Calculated properties

As measured, PbTiO3 (P4mm) has a formation enthalpy of -1198.7 kJ/mol (macedonite, 298.15 K). Within PBEsol, macedonite (PbTiO3) is found to have a heat of formation of -2.4 eV atom⁻¹.

LiHgAs (F-43m, cubic) was studied in PBEsol+D3, where its heat of formation equals -0.4 eV atom⁻¹.

Hg2ZnSe3 (P3m1, trigonal) was studied in SevenNet-0 (machine-learned potential), where its heat of formation equals -0.4 eV atom⁻¹.

Within r2SCAN, NbTaVC2 (R3m, rhombohedral) is found to have a heat of formation of -0.6 eV atom⁻¹.

Within PBEsol, Ta3Ru2Al (P4/mmm, tetragonal) is found to have a heat of formation of -0.2 eV atom⁻¹.

Within PET-OMat-S (machine-learned potential), AgCuGe2 (P-3m1) is found to have a heat of formation of 0.1 eV atom⁻¹.

Na2Au (I4/mcm, tetragonal) was studied in PBEsol, where its heat of formation equals -0.2 eV atom⁻¹.

Within PBEsol, CaCAs2 (R-3m, rhombohedral) is found to have a heat of formation of 0.3 eV atom⁻¹.

Within PET-OMAD-S (machine-learned potential), LuRu2Sn (Fm-3m, cubic) is found to have a heat of formation of -0.4 eV atom⁻¹.

Within LDA, K2CaMgF6 (Fm-3m, cubic) (remark: doubtful: it includes the strain energy of another functional's geometry) is found to have a heat of formation of -3.5 eV atom⁻¹.

Within SevenNet-0 (machine-learned potential), VZrTiN3 (I4mm) is found to have a heat of formation of -1.4 eV atom⁻¹.

Within LDA, A15 V3Au (Pm-3n, cubic) is found to have a heat of formation of -0.1 eV atom⁻¹.

Within SevenNet-0 (machine-learned potential), AuAg2Sn (P3m1, trigonal) is found to have a heat of formation of 0.0 eV atom⁻¹.

In2BAsSb2 (I-4m2) was studied in PBEsol, where its heat of formation equals 0.2 eV atom⁻¹.

TiNbC (P3m1) was studied in r2SCAN, where its heat of formation equals -0.7 eV atom⁻¹.

GaAlPSb (Pmm2, orthorhombic) was studied in TPSS, where its heat of formation equals -0.3 eV atom⁻¹.